compound	system	method	remark	result
CHC(O)O* → CC(O)O* + H* on Ru(10-15)	-	rev-vdW-DF2	-	C–H distance in the transition state, breaking bond 1.36 Å; ν_imag of the transition state (magnitude, slab frozen) 403 cm^-1; net Bader charge on the adsorbate in the activated complex -1.24 e; ZPE correction to the forward barrier -0.17 eV
CH3CH(CH)NC(CH3)N* → CH3CH(C)NC(CH3)N* + H* on Co(0001)	-	rev-vdW-DF2	-	C–H distance in the transition state, breaking bond 1.69 Å; ν_imag of the transition state (magnitude, slab frozen) 728 cm^-1; net Bader charge on the adsorbate in the activated complex -1.42 e; ZPE correction to the forward barrier -0.13 eV
C2H5* → C2H4* + H* on the Mo/N-terminated β-Mo2N(001) surface	-	rev-vdW-DF2	-	C–H distance in the transition state, breaking bond 1.57 Å; ν_imag of the transition state (magnitude, slab frozen) 926 cm^-1; net Bader charge on the adsorbate in the activated complex -0.56 e; ZPE correction to the forward barrier -0.14 eV
reaction CH3CH2C(O)CHCHCHCH* + O* → CH3CHC(O)CHCHCHCH* + OH* on the Ir(111) surface	-	rev-vdW-DF2	the barrier may be too low, as DFT didn't follow the whole path	C–H distance in the transition state, breaking bond 1.55 Å; r(H···O) of the newly forming bond in the transition structure 1.13 Å; ν_imag of the transition state (magnitude, slab frozen) 611 cm^-1; net Bader charge on the adsorbate in the activated complex -1.21 e; ZPE correction to the forward barrier -0.16 eV
the reaction Rh(acac)(CO)2* → Rh(CH3C(O)CHC(CH2)O)(CO)2* + H* on Rh(111) precovered with 1.3 acac per nm²	1.57 nm² cell, acac: acetylacetonate	rev-vdW-DF2	-	C–H distance in the transition state, breaking bond 1.48 Å; ν_imag of the transition state (magnitude, slab frozen) 943 cm^-1; net Bader charge on the adsorbate in the activated complex -0.54 e; ZPE correction to the forward barrier -0.14 eV
the reaction (Cp)* → cyclo[CCHCHCHCH]* + H* on N-terminated ε-TaN(10-11)	-	rev-vdW-DF2	-	C–H distance in the transition state, breaking bond 1.72 Å; ν_imag of the transition state (magnitude, slab frozen) 952 cm^-1; net Bader charge on the adsorbate in the activated complex -1.23 e; ZPE correction to the forward barrier -0.14 eV
the reaction CH3CH2C(O)CHCHCCHCH* → CH3CH2C(O)CCHCCHCH* + H* on Mo(110)	-	rev-vdW-DF2	-	C–H distance in the transition state, breaking bond 1.60 Å; ν_imag of the transition state (magnitude, slab frozen) 968 cm^-1; net Bader charge on the adsorbate in the activated complex -2.46 e; ZPE correction to the forward barrier -0.13 eV
scission of CH2CCHCCH* into CHCCHCCH* and H* on the (011) face of PtSi terminated by Si (axes b < a < c)	-	rev-vdW-DF2	-	C–H distance in the transition state, breaking bond 1.60 Å; ν_imag of the transition state (magnitude, slab frozen) 871 cm^-1; net Bader charge on the adsorbate in the activated complex -1.71 e; ZPE correction to the forward barrier -0.19 eV
surface dissociation step Ni(CH2CHCH2)2* + * → Ni(CH2CHCH2)(CH2CHCH)* + H* on Al/Ni-terminated NiAl(110)	-	rev-vdW-DF2	-	C–H distance in the transition state, breaking bond 1.79 Å; ν_imag of the transition state (magnitude, slab frozen) 687 cm^-1; net Bader charge on the adsorbate in the activated complex -1.19 e; ZPE correction to the forward barrier -0.13 eV
cleavage of hydrogen from surface-bound CH3CHCH2, with CH3CCH2 and H both staying adsorbed, on θ-CuAl2(001) terminated by aluminum	-	rev-vdW-DF2	-	C–H distance in the transition state, breaking bond 1.87 Å; ν_imag of the transition state (magnitude, slab frozen) 154 cm^-1; net Bader charge on the adsorbate in the activated complex -1.61 e; ZPE correction to the forward barrier -0.16 eV
surface dissociation step CHCHCHC* + * → CCHCHC* + H* on Al/Ir-terminated IrAl(110)	-	rev-vdW-DF2	-	C–H distance in the transition state, breaking bond 1.49 Å; ν_imag of the transition state (magnitude, slab frozen) 727 cm^-1; net Bader charge on the adsorbate in the activated complex -1.31 e; ZPE correction to the forward barrier -0.14 eV
the reaction cyclo[CH2CH2CH2CH2CH2]* → cyclo[CH2CH2CH2CH2CH]* + H* on Co/Si-terminated CoSi(100)	-	rev-vdW-DF2	-	C–H distance in the transition state, breaking bond 1.71 Å; ν_imag of the transition state (magnitude, slab frozen) 555 cm^-1; net Bader charge on the adsorbate in the activated complex -0.26 e; ZPE correction to the forward barrier -0.10 eV
splitting of adsorbed CH into adsorbed carbon and adsorbed H on Al-terminated Al3Ti(110)	-	rev-vdW-DF2	-	C–H distance in the transition state, breaking bond 1.82 Å; ν_imag of the transition state (magnitude, slab frozen) 729 cm^-1; net Bader charge on the adsorbate in the activated complex -2.51 e; ZPE correction to the forward barrier -0.15 eV
CH4* → CH3* + H* on Ni(111)	-	rev-vdW-DF2	-	C–H distance in the transition state, breaking bond 1.56 Å; ν_imag of the transition state (magnitude, slab frozen) 916 cm^-1; net Bader charge on the adsorbate in the activated complex -0.12 e; ZPE correction to the forward barrier -0.14 eV
elementary step CH3* → CH2* + H* on the Ru/Si-terminated (110) surface of RuSi in the CsCl structure type	-	rev-vdW-DF2	-	C–H distance in the transition state, breaking bond 1.61 Å; ν_imag of the transition state (magnitude, slab frozen) 804 cm^-1; net Bader charge on the adsorbate in the activated complex -0.84 e; ZPE correction to the forward barrier -0.14 eV
reaction Nb(N(CH3)2)5* → Nb(CH3NCH2)(N(CH3)2)4* + H* on Si-terminated NbSi2(10-12)	-	rev-vdW-DF2	-	C–H distance in the transition state, breaking bond 1.52 Å; ν_imag of the transition state (magnitude, slab frozen) 395 cm^-1; net Bader charge on the adsorbate in the activated complex 0.11 e; ZPE correction to the forward barrier -0.13 eV
surface dissociation step CH3CCH2* + * → CH2CCH2* + H* on Al/Rh-terminated RhAl(110)	-	rev-vdW-DF2	-	C–H distance in the transition state, breaking bond 1.61 Å; ν_imag of the transition state (magnitude, slab frozen) 769 cm^-1; net Bader charge on the adsorbate in the activated complex -0.87 e; ZPE correction to the forward barrier -0.13 eV
the reaction CH3CH(O)CH2NC* → CH2CH(O)CH2NC* + H* on Ni-terminated δ-Ni2Si(100) (axes b < a < c)	-	rev-vdW-DF2	-	C–H distance in the transition state, breaking bond 1.70 Å; ν_imag of the transition state (magnitude, slab frozen) 782 cm^-1; net Bader charge on the adsorbate in the activated complex -1.04 e; ZPE correction to the forward barrier -0.14 eV
scission of CH2NH2* into CHNH2* and H* on the (011) face of IrSi terminated by Si (axes b < a < c)	-	rev-vdW-DF2	-	C–H distance in the transition state, breaking bond 1.33 Å; ν_imag of the transition state (magnitude, slab frozen) 139 cm^-1; net Bader charge on the adsorbate in the activated complex -0.44 e; ZPE correction to the forward barrier -0.18 eV